## Cd2S2Se3Zn3(11-20) (R3m, rhombohedral), 4.0 Å slab
GGA-PBEsol results
surface energy γ: 0.31 J/m²

## CuGaGe (F-43m, cubic)
DFT-LDA results
mean density of states in a window of roughly ±0.2 eV centred on E_F: 0.335 states/eV per atom
average band velocity magnitude at E_F: 11.17 10⁵ m/s

## GeSi7C2 (R3m), neutral C interstitial, 30-atom cell
rev-vdW-DF2 results
mean density of states in a window of roughly ±0.4 eV centred on E_F: 0.130 states/eV per atom

## AuCs3Ge4 (Pmmn, orthorhombic)
GGA-PBEsol results
E_form: -0.30 eV per atom

## Hg2Yb, film with its surfaces parallel to the (11-20) planes, thickness ≈ 10 Å, Mg substituted for the outermost Hg
TASK results
WF: 3.71 eV

## Cr2NiO6Ti (R3, rhombohedral), point defect Nb_Ti, 1 of 4 replaced
HSE06 hybrid DFT results
remark: doubtful: it includes the strain energy of another functional's geometry
substitutional energy: 2.47 eV

## As2CdIn2P2Sn (Fmm2, orthorhombic)
PBEsol+D3(BJ) results
atomic volume: 25.7 Å³/atom

## CaCuO2 (Cmcm, orthorhombic), point defect V_Ca (q = 0), 32-atom supercell
HSE06 hybrid DFT results
mean density of states in a window of roughly ±0.4 eV centred on E_F: 0.129 states/eV per atom

## Mo5Nb7 (Cmmm, orthorhombic), point defect V_Mo (q = 0) (next to 4 Mo and 4 Nb), molybdenum-rich, 24 atoms/cell
GGA-PBEsol results
formation energy E_f: 3.72 eV

## InMn3Pd4 (I4/mmm, tetragonal), point defect Cd_In, 1 of 4 replaced
GGA-PBEsol results
mean density of states in a window of roughly ±0.4 eV centred on E_F: 0.402 states/eV per atom
spin polarisation of the electronic states near the Fermi level: 2.13 %
total spin moment m_s of the cell: 0.360 Bohr magnetons
largest local spin magnetic moment μ_spin: 3.969 Bohr magnetons

## AlCu3Ni4(100) (I4/mmm, tetragonal), 3.6 Å slab
HSE06 hybrid DFT results
computed band gap: 0.00 eV

## CoFeNi2Ru3 (Amm2, orthorhombic)
r2SCAN meta-GGA results
remark: doubtful
mean density of states in a window of roughly ±0.4 eV centred on E_F: 1.140 states/eV per atom
spin polarisation of the electronic states near the Fermi level: 7.27 %
largest local spin magnetic moment μ_spin: 2.996 Bohr magnetons

## ClINbSe8Ta (P1, triclinic)
r2SCAN+D3(BJ) results
mean interatomic distance between niobium and its 8 nearest neighbouring atoms: 2.651 Å

## Nb5Co (Cmmm), (010) surface, 13.3 Å film
r2SCAN meta-GGA results
WF: 4.54 eV

## Au7Pd (Fm-3m, cubic), point defect Ni_Pd, 1 of 4 replaced
DFT-LDA results
remark: doubtful: it includes the strain energy of another functional's geometry
substitutional energy: 0.75 eV

## HgS3Zn2 (R3, rhombohedral), point defect V_S (q = 0) (site 1 of 4), 24-atom supercell, elemental reference states
mBEEF results
remark: doubtful: it includes the strain energy of another functional's geometry
formation energy E_f: 1.58 eV

## CaPd4In2, (100) film, about 12 Å thick (on the ordered crystal's own axes), with Ba for the outermost Ca
r2SCAN meta-GGA results
mean density of states in a window of roughly ±0.2 eV centred on E_F: 0.385 states/eV per atom

## Mg5Zn4(100) (I4/mmm, tetragonal), 8.7 Å slab
r2SCAN+D3(BJ)-ATM results
remark: doubtful
mean density of states in a window of roughly ±0.2 eV centred on E_F: 0.457 states/eV per atom

## AuN2SiTi4 (P-6m2, hexagonal), point defect Ge_Si, 1 of 4 replaced
GGA-PBEsol results
mean density of states in a window of roughly ±0.4 eV centred on E_F: 0.499 states/eV per atom

## Ni3Sn (P63/mmc), Fe substituting for Sn, 1 in 6
PET-OMat-S (machine-learned potential) results
substitutional energy: 0.94 eV

## CuGeZr (Pnma, orthorhombic)
HSE06 hybrid DFT results
computed band gap: 0.00 eV

## MoTa7, film with its surfaces parallel to the (100) planes, parent-cubic {110} orientation, thickness of about 9 Å, with replacement of the outermost molybdenum by manganese
r2SCAN meta-GGA results
computed band gap: 0.00 eV

## AlCuLaSi2 (I-4m2, tetragonal)
r2SCAN meta-GGA results
mean density of states in a window of roughly ±0.2 eV centred on E_F: 0.403 states/eV per atom

## Ga2Pt4Sr (P4_2/mnm, tetragonal), point defect V_Sr (q = 0), 28-atom supercell
MGGAC results
mean density of states in a window of roughly ±0.4 eV centred on E_F: 0.345 states/eV per atom